DFT results

Crystal; Space group; Theory; Remark; Formation energy [eV/atom]
cubic ScCu7O12; Im-3; r²SCAN; -; -0.96
rhombohedral Zr4Te3SeH4I4; R3m; SCAN+rVV10; doubtful: it includes the strain energy of another functional's geometry; -1.06